Calculated properties

| compound | system | theory | minimum Cu-Al distance [Å] | minimum Cu-Ni distance [Å] | dilation normal to the GB plane relative to the clean GB [Å] |
|---|---|---|---|---|---|
| Σ3 (112)[1-10] symmetric tilt grain boundary of CsCl-structured NiAl with substitutional Cu on Ni sites | solute coverage of 4.98 nm⁻² | r2SCAN meta-GGA | 2.45 | 2.49 | 0.05 |